At the DFT (PBEsol) level, SnGe10Si in Pm shows a density of electronic states g(E) within roughly 0.4 eV on either side of the Fermi level of 0.042 states/eV per atom.
At the DFT (PBE) level, Zn replacing Al (Zn_Al) (site 4 of 5) in ordered W0.5Mo0.5Al5 in P312 (site fraction 1/30) shows a density of electronic states g(E) within roughly 0.4 eV on either side of the Fermi level of 0.215 states/eV per atom.
At the DFT (PBEsol) level, neutral interstitial O (O_i) in BaSrTi2O6 in Cm (30-atom simulation cell, with respect to the elemental phases) shows a formation energy of 1.5 eV.
According to DFT (PBEsol), a neutral O interstitial (O_i) in Ti2AlN MAX phase (32-atom simulation cell, with respect to the elemental phases) has a formation energy of -3.2 eV.